At the r2SCAN, quasi-harmonic to first order level, SrZn2Ge2O7 (space group Cmcm) shows a r2SCAN-calculated average linear thermal expansivity at T = 300 K of 1.4 ×10⁻⁶ K⁻¹, a r²SCAN mean coefficient of linear thermal expansion (CLTE) between 300 and 1000 K of 2.7 ×10⁻⁶ K⁻¹, a r2SCAN Grüneisen parameter γ at 300 K of 0.17, a thermal pressure coefficient αK_T at 300 K calculated with r²SCAN of 0.38 MPa/K, a linear thermal expansion coefficient along the a axis at 300 K (r2SCAN) of 4.5 ×10⁻⁶ K⁻¹ and a linear thermal expansion coefficient along the b axis at 300 K (r2SCAN) of -8.5 ×10⁻⁶ K⁻¹. At the r2SCAN, quasi-harmonic to first order level, Dy2Pd3Ga5 (space group Ibam) shows a r2SCAN-calculated average linear thermal expansivity at T = 300 K of 12.3 ×10⁻⁶ K⁻¹, a r²SCAN mean coefficient of linear thermal expansion (CLTE) between 300 and 1000 K of 12.7 ×10⁻⁶ K⁻¹, a r2SCAN Grüneisen parameter γ at 300 K of 1.87 and a thermal pressure coefficient αK_T at 300 K calculated with r²SCAN of 4.13 MPa/K.